First-principles data

We ran MACE-MPA-0 (machine-learned potential) on the monoclinic Ga₃PAs₂ (010) surface (space group Cc) (11.8 Å film) and found that its surface energy is 0.7 J/m².
We ran PBEsol on a (110) surface slab of Ni₂AgSi (about 8 Å thick (on the ordered crystal's own axes), with Au for the outermost Ag) and found that its mean distance to the nearest neighbour is 2.397 Å, its height between the outermost atoms is 5.968 Å and its distance from a replaced site to the nearest atom of the rest of the film is 2.727 Å.